Computed values

## HfZrCN (Cm)
PW91 results
V/N: 12.5 Å³/atom

## α-WSi2, +2.4% uniaxial strain along [110]
DFT (PBEsol) results
average Poisson strain: -0.301 %

## ScTi3C4 (Cmmm), on the lattice of ScTi3N4
AM05+U results
density of states within about 0.2 eV of the Fermi energy: 0.243 states/eV per atom

## barium lead zirconium oxide (BaPbZr2O6) (P4/mmm, #123)
DFT (PBE) results
volumetric mass density: 6.922 g cm⁻³
average distance from each atom to its closest neighbor: 2.275 angstrom
cell parameter a: 4.213 angstrom
cell parameter along the c axis: 8.420 angstrom
average distance from the Zr site to its 6 nearest neighbors: 2.106 angstrom

## cubic PbTiO3 (Pm-3m, #221)
DFT (PBE) results
G_VRH: 91.09 GPa
polycrystalline Young's modulus (Hill): 232.7 GPa
single-crystal elastic constant C11: 283.6 GPa
single-crystal elastic constant C12: 119.0 GPa
single-crystal elastic constant C44: 97.48 GPa
observed: C11 = 234 GPa (cubic paraelectric, 783 K), C44 = 62 GPa (cubic paraelectric, 783 K); PbTiO3 (P4mm): Young's modulus = 81 GPa (298 K)

## α-ZrSi (Pnma)
DFT (PBEsol) results
density of states within about 0.2 eV of the Fermi energy: 0.256 states/eV per atom

## ordered In0.5Al1.5O3 (Cm, #8), on the lattice of GaAl3O6
DFT (PBEsol) results
remark: doubtful
hole effective mass (harmonic mean over directions): 0.988 m_e

## lithium tantalum niobium oxide (Li2TaNbO6) (R3, #146), +1% uniaxial strain along [0001]
DFT (PBEsol) results
cell parameter a: 5.123 angstrom
cell parameter along the c axis: 13.93 angstrom
volumetric mass density: 6.036 g cm⁻³
average distance from each atom to its closest neighbor: 1.931 angstrom
minimum first-shell coordination distance d_min of Nb: 1.897 angstrom
first-shell Nb bond distance (max.): 2.093 angstrom

## Zn2SnSiO6 (R3), +3% biaxial strain in the (11-20) plane, other dimensions held
DFT (PBEsol) results
electron band mass: 0.21 m_e

## silver gallium oxide (Ag3GaO3) (R32, #155)
SevenNet-0 (machine-learned potential) results
formation energy: -0.50 eV/atom

## copper platinum vanadium oxide (Cu2PtV2O7) (Imma, #74)
PBE+U results
formation energy: -1.59 eV/atom

## hafnium chromium antimonide (HfCrSb2) (P-3m1, #164)
DFT (PBEsol) results
density of states within about 0.4 eV of the Fermi energy: 0.561 states/eV per atom
max. atomic spin moment ms: 2.763 μB

## GaSiGe2 (P2, #3)
DFT (PBE) results
remark: doubtful
density of states within about 0.4 eV of the Fermi energy: 0.334 states/eV per atom

## Mn-Pt-Ni compound Mn5PtNi4 (P4/mmm, #123)
SevenNet-0 (machine-learned potential) results
formation energy: -0.11 eV/atom

## strontium calcium hafnium oxide (SrCaHf2O6) (P4/mmm, #123)
MACE-MPA-0+D3(BJ) (machine-learned potential) results
formation energy: -3.55 eV/atom

## rutile-type ZrO2 (P42/mnm), -1.5% biaxial strain in the (001) plane
rigid-ion Morse (force field) results
ΔE vs. the undeformed cell: 8.187 meV per atom
mean biaxial stress (tension positive): -6.940 GPa

## ordered Zn0.5Cd0.5Te (P3m1, #156)
optB88-vdW results
calculated energy gap: 0.54 eV

## potassium lanthanum zirconium oxide (KLaZr2O6) (Fm-3m, #225)
MACE-MPA-0 (machine-learned potential) results
G_VRH: 84.47 GPa
polycrystalline Young's modulus (Hill): 216.2 GPa
single-crystal elastic constant C11: 325.8 GPa
single-crystal elastic constant C12: 82.53 GPa
single-crystal elastic constant C44: 65.94 GPa
νH: 0.280

## niobium molybdenum rhenium sulfide (NbMo2ReS8) (P3m1, #156), -1.5% biaxial strain in the (0001) plane
hybrid DFT (HSE06) results
remark: doubtful: the k-mesh, or the interpolation on it, may be too coarse
max. atomic spin moment ms: 0.713 μB

## cubic double perovskite MgSr2TeO6 (Fm-3m)
DFT (r2SCAN) results
V/N: 12.4 Å³/atom

## ordered Ge0.5Si0.5O2 (I-4, #82), -1% uniaxial strain along [100]
DFT (PBE) results
electron band mass: 0.56 m_e

## Mn2OS (R-3m, #166), no spin
DFT-LDA results
density of states within about 0.4 eV of the Fermi energy: 1.113 states/eV per atom
E − EFM (FM-initialized reference): 616.9 meV per Mn atom

## CdSiS2 (P-6m2, #187)
rev-vdW-DF2 results
formation energy: -0.21 eV/atom

## Mn-Fe-Pd-Ni compound MnFe2PdNi2 (Cm, #8), +2.4% biaxial strain in the (001) plane
DFT (PBEsol) results
calculated energy gap: 0.00 eV